First-principles data

V4CsS8 in #5 by DFT-r2SCAN => net magnetic moment μ 0.00 Bohr magnetons per atom
Cs4BaCl6 in R-3c by r2SCAN+rVV10 => atomic volume 38.5 Å3/atom
TaNbC2 in R-3m, dilute Ca solute by DFT-r2SCAN => solution enthalpy ΔH_sol of calcium 0.40 eV, solution enthalpy ΔH_sol of Ca at the solid solubility limit 0.99 eV, relaxation volume of the Ca solute 5.0 Å3
ZrZnN2 in #141 by DFT-r2SCAN => bulk modulus K 179 GPa
Al2Cu3 in #166 by DFT-r2SCAN => E_form -0.20 eV per atom; vs experimental value: Al2Cu3 (phase not stated): formation enthalpy = -26.2 kcal/mol (298 K)
KCs2SbCl6 in #225 by r2SCAN+rVV10 => calculated band gap 3.65 eV
HfTiAl6 in P4/mmm by DFT-r2SCAN => bulk modulus K 115 GPa
TmPtGa5 in P4/mmm, (112) surface by DFT-r2SCAN => surface energy γ 0.89 J/m^2
Zn15PbSi8O32 in #1 by DD-r2SCANH with spin-orbit coupling => calculated band gap 5.15 eV
(20-21)-oriented Ga2Sc6O surface in #164 by r2SCAN+rVV10 => E_vac − E_F 3.51 eV
AlGe26Te27 in #225 by HSEsol => calculated band gap 0.00 eV
InZnAgSe3 in #20, carriers: both by DFT-HSE06 => minimum vertical separation between the two highest valence bands near the VBM (HSE06) 0.03 eV
InLa2Sb in #63 by DFT-r2SCAN => bulk modulus K 50 GPa
(101)-oriented MgPt7S8O32 surface in #2 by DFT-r2SCAN (remark: may be polar) => surface energy γ 0.58 J/m^2
Bi2AsS2 in #12 by r2SCAN+D4 => atomic volume 25.9 Å3/atom
(100)-oriented GaCe3C surface in #221 by DFT-r2SCAN => surface energy γ 0.83 J/m^2
Ni8Fe2Ge in #12 by DFT-r2SCAN => E_form -0.11 eV per atom
(001)-oriented CdSbP surface in #5 by r2SCAN+rVV10 => surface energy γ 0.64 J/m^2
ordered Pd3Cd0.5Zn1.5 in #11 by DFT-r2SCAN => E_form -0.51 eV per atom
FeNaAs2O7 in #5 by r2SCAN+U => D_calc 4.19 g/cm³, formation energy with respect to competing phases -12 meV per atom
Ba4Hf3TiO12 in Im-3m, (100) surface by r2SCAN+rVV10 => surface energy γ 1.40 J/m^2
Au2TiAl in Fm-3m, (111) surface by DFT-PBEsol => E_vac − E_F 4.63 eV
FeMn3 in #71 by DFT-r2SCAN => bulk modulus K 90 GPa
WBi2O6 in #41 by r2SCAN+rVV10 => D_calc 9.46 g/cm³, formation energy with respect to competing phases -49 meV per atom, atomization energy per atom 5.30 eV per atom; vs experimental value: WBi2O6 (Pca21): density = 9.5 g/cm³